crystal & case & theory & remark & anharmonic wavenumber (Morse estimate) [cm-1] \\
\hline
OH-terminated α-cristobalite SiO$_{2}$(101) with 4.9 single Si-OH groups per nm² & band of the O-H stretch of OH bonded to B and Hf (mixed with the O-H stretch of weakly hydrogen-bonded OH bonded to Si; one mode per cell) at the reacting site after the step B-O-H* + HfCl4 → B-O-HfCl3* + HCl (earlier: BCl3 binds at O-H and loses Cl as HCl, then H2O replaces the grafted group's Cl with OH, releasing HCl (twice)), cell area 1.6 nm² & r2SCAN+rVV10 & such values missed their lab check in r2SCAN+rVV10; the product may have lower forms; rough for a hydrogen-bonded group & 3577 \\